First-principles data

O-terminated TiN(111) with 1 ML O on the sites of the next N layer and H on 1/3 of the O atoms, reaction O-H* + HfCpCl3 → O-HfCl3* + CpH (HfCpCl3 = trichloro(cyclopentadienyl)hafnium), 0.93 nm² cell
functional: RPBE//r2SCAN+rVV10
remark: r2SCAN+rVV10 missed its lab check on barriers
activation barrier (from the adsorbed state): 1.70 eV
transition-state energy (relative to the separated reactants): 1.77 eV

Ga<sub>0.75</sub>Sc<sub>0.25</sub>N:Gd (12.5 cat%), layered hexagonal structure with the layers fixed flat, stress-free, one quasi-random Ga30Sc12Gd6N48 cell
functional: HSE06 on r2SCAN+rVV10 geometries
remark: not checked against measurements
energy relative to the wurtzite phase: 207.7 meV per formula unit